Simulation summary

r2SCAN predicts that rhombohedral Pb2AsI in R-3m has a lowest optical phonon at the zone centre (negative if imaginary) of 43.49 cm⁻¹.

r2SCAN gives orthorhombic ZnCd3Se2Te2 in Amm2 a lowest optical phonon at the zone centre (negative if imaginary) of 30.31 cm⁻¹, a mean lattice thermal conductivity at 300 K of 3.842 W/(m K) and a mean lattice thermal conductivity at 300 K with a single isotope of each element of 3.893 W/(m K).

PET-OMAD-S (machine-learned potential) gives K2LaTlI6 in R3 a lowest optical phonon at the zone centre (negative if imaginary) of 22.71 cm⁻¹.

SevenNet-l3i5 (machine-learned potential) gives monoclinic GaPV2O8 in C2/m (cell parameters taken from AlGaV2O8) a lowest optical phonon at the zone centre (negative if imaginary) of 99.48 cm⁻¹.

SevenNet-l3i5 (machine-learned potential) predicts that tetragonal La3LuCu4O4 in I4mm has a lowest optical phonon at the zone centre (negative if imaginary) of -72.18 cm⁻¹.

PBEsol predicts that orthorhombic TiWCN in Amm2 has a lowest optical phonon at the zone centre (negative if imaginary) of 172.6 cm⁻¹.

PBEsol gives rhombohedral Rb3YCl6 in R-3 (cell parameters taken from Rb3LaCl6) a lowest optical phonon at the zone centre (negative if imaginary) of 49.38 cm⁻¹.

MACE-MPA-0 (machine-learned potential) gives tetragonal NbMoN in P4/nmm (+1% biaxial strain parallel to (001)) a lowest optical phonon at the zone centre (negative if imaginary) of 90.86 cm⁻¹.